formula & case & method & remark & result \\
\hline
unsupported (001) nanosheet comprising 6 cationic layers of t-Hf₀.₅Zr₀.₅O₂ (P42/nmc) & 3.6 x 3.6 x 5.2 Å reference cell for hkl, interleaved Hf and Zr planes, top and bottom surfaces each with 4 H₂O adsorbed per 26 Å² cell & HSE06 on r²SCAN+rVV10 geometries & not checked against measurements; the film left that phase as it relaxed, and what it became depends on the search; some molecules are loosely bound and turn easily; sensitive to the arrangement of H & unsigned vacuum potential jump ΔV_vac between opposite faces 0.00 eV \\
a free-standing (111) film of 5 cation layers cut from monoclinic (P21/c) ZrO2 & with 3 HCl taken up on each face per 49 Å² cell & r²SCAN+rVV10 & not checked against measurements; sensitive to the arrangement of H & unsigned vacuum potential jump ΔV_vac between opposite faces 0.00 eV; change in ionization potential relative to the bare film (from the bulk VBM, averaged over both surfaces) 1.14 eV \\
slab model of the orthorhombic Pca21 HfO₂ (010) surface (free-standing, 6 cation layers) & c as the polar axis, uptake of 2 H₂O per surface in a 26 Å² cell & PBEsol on r²SCAN+rVV10 geometries & not checked against measurements; sensitive to the arrangement of H & unsigned vacuum potential jump ΔV_vac between opposite faces 0.00 eV \\